Calculations on ordered Sn0.25Ge0.25Si0.5O2 in C2, no. 5 with GGA-PBEsol yield an average nearest-neighbor distance around Ge (CN = 4) of 1.761 Å and an average nearest-neighbor distance around Sn (CN = 4) of 1.941 Å. With GGA-PBE, we obtain for BaZrAl4Si2Ge2 in P2/m, no. 10 an average nearest-neighbor distance around Ge (CN = 4) of 2.590 Å and an average nearest-neighbor distance around Si (CN = 4) of 2.536 Å. Calculations on Li4SiGe3O10 in P1 with LDA yield an average nearest-neighbor distance around Ge (CN = 4) of 1.747 Å. With GGA-PBEsol, we obtain for NaGaGe2O6 pyroxene an average nearest-neighbor distance around Ge (CN = 4) of 1.760 Å. With GGA-PBEsol, we obtain for HfNbTiGeO8 in P222, no. 16 an average nearest-neighbor distance around Ge (CN = 4) of 1.781 Å. Calculations on SiGeN2O in Cc, no. 9 with GGA-PBE yield an average nearest-neighbor distance around Ge (CN = 4) of 1.827 Å and an average nearest-neighbor distance around Si (CN = 4) of 1.715 Å. Calculations on ordered MgGe0.5Si0.5N2 in P21, no. 4 with r²SCAN yield an average nearest-neighbor distance around Ge (CN = 4) of 1.858 Å. With GGA-PBEsol, we obtain for ScInSiGeO7 in P1 (remark: doubtful) an average nearest-neighbor distance around Ge (CN = 4) of 1.754 Å.